{"compound": "InGaZnO4", "space_group": "P2/m", "system": "Pt on Ga's site, with its cations ordered, net spin 1 μB at charge +2 and 0 μB at charge +1", "method": "r²SCAN", "remark": "one charge would lose its carrier to a band; such values missed their lab check", "effective phonon energy (charge +2, along the +2/+1 configuration coordinate) [meV]": 20, "relaxation energy (charge +1, from the geometry of charge +2) [eV]": 0.77, "Huang Rhys factor (charge +1, from the geometry of charge +2)": 25, "effective phonon energy (charge +1, along the +2/+1 configuration coordinate) [meV]": 24, "emission width at 0 K (electron capture at charge +2) [eV]": 0.42}
{"compound": "amorphous SiO2 (low density)", "system": "one He atom, at one cell's bottleneck, in a ring of 8 Si and 8 O atoms, centred 2.31 Å from the nearest atom of the undisturbed glass, closest contact He to O 2.44 Å, at the transition state", "method": "r2SCAN+rVV10", "remark": "the glass is a bond-switching model", "Bader charge of He [e]": -0.01, "largest displacement of an atom of the glass [Å]": 0.13, "strain energy of the glass [eV]": 0.02}